LaMn4Al8 (I4/mmm), neutral Mn interstitial, 26-atom cell, from the pure elements / r²SCAN (remark: not the ground state; doubtful) / formation energy E_f: 2.1 eV